Q: What does r²SCAN give for Zn2Eu (space group Imma)?
A: The electronic DOS in a window of about ±0.4 eV centered on the Fermi energy is 1.692 states/eV per atom, the spin polarization around the Fermi energy is 67.26 % and the maximum local spin moment is 6.902 Bohr magnetons.

Q: What does HSE give for Ti at the Mn position (TiMn) in MnRb2F5 (space group P4/mmm) (1 out of 4)?
A: The theoretical occupied-unoccupied gap is 2.038 eV, the net magnetic moment of the simulation cell (spin only) is 5 Bohr magnetons and the maximum local spin moment is 4.379 Bohr magnetons.

Task: estimate the GGA-PBEsol result for the (010) face of La6SbTe3S2 (space group C2/m) (d_slab = 6.5 Å).
Answer: E_vac − E_F 2.5 eV

Task: estimate the HSE result for the (010) face of Ga6NiCo5 (space group Cmmm) (d_slab = 6.0 Å) (remark: doubtful).
Answer: E_vac − E_F 4.6 eV

Q: What does GGA-PBEsol give for Mn3Ge (space group P63/mmc)?
A: The volume per atom is 11 Å³/atom.

Q: What does r2SCAN+rVV10 give for Mn at the Ir position (MnIr) in Sn2PtIrMg4 (space group P-6m2) (1 out of 4) (remark: doubtful)?
A: The net magnetic moment of the simulation cell (spin only) is 2.794 Bohr magnetons.

Q: What does GGA-PBEsol give for the (11-20) face of Mn3N (space group P-6m2) (d_slab = 3.8 Å) (remark: doubtful)?
A: The magnetization M is 1.1 μ_B/atom.

Q: What does HSEsol give for SnTiHf2Te6S2 (space group P2/m)?
A: The theoretical VBM–CBM gap is 0.0 eV.

Task: estimate the BEEF-vdW result for a neutral B interstitial (B_{i}) in Co2Ge (dicobalt germanide) (space group P4/nmm) (calculated in a cell of 24 atoms).
Answer: electronic DOS in a window of about ±0.4 eV centered on the Fermi energy 1.012 states/eV per atom, spin polarization around the Fermi energy -37.68 %, net magnetic moment of the simulation cell (spin only) 10.69 Bohr magnetons and maximum local spin moment 1.282 Bohr magnetons

Task: estimate the r²SCAN result for the (100) face of Co3Si (space group Pmmn) (d_slab = 5.9 Å).
Answer: surface energy per unit area 1.8 J/m²

Q: What does r²SCAN give for the (100) surface of MnB (space group Cmcm) (4.4 Å film)?
A: The surface energy per unit area is 3.3 J/m².

Task: estimate the PET-OMat-S (machine-learned potential) result for a neutral La vacancy in La2Ni3AuAs4 (space group P-4m2) (30-atom cell, from the pure elements).
Answer: E_form 4.1 eV